DFT results

Task: estimate the HSE06 ΔSCF on r2SCAN geometries result for a Zn atom (neighbours O at 1.91, 1.91 and 2.08 Å; H at 1.68 Å; nearest metal Ga at 3.12 Å; 1.68 Å from the defect) at interstitial H (charge -1; as H on metal; nearest metals Zn at 1.7 Å, In at 1.9 Å, In at 3.4 Å, Zn at 3.5 Å and Ga at 3.5 Å) in reduced-density amorphous InGaZnO4 (ρ = 4.75 g cm⁻³) (remark: not checked against measurements; a learned potential made the glass; usually not the lowest form at this charge; includes a lasting rearrangement of the glass; without the cell's charged background, about 0.2 eV higher per unit of positive charge).
Answer: core-electron binding energy shift ΔCEBE of Zn 2p from the Zn mean in the defect-free film -0.68 eV